PBEsol on r2SCAN+rVV10 geometries gives an isolated slab of 6 cation layers cut parallel to the (100) plane of β-Ga$_2$O$_3$ (space group C2/m) (indexed on a 12.2 × 3.0 × 5.8 Å cell, 2×1 cell, bare, doped with 2 Zn for Ga and 1 O vacancy per 35 Å² cell, dopants in the second cation layer) (remark: the same calculation in r2SCAN+rVV10 missed its lab check) a Zn segregation energy relative to the central layer of the film, negative for favorable segregation of -0.042 eV per Zn.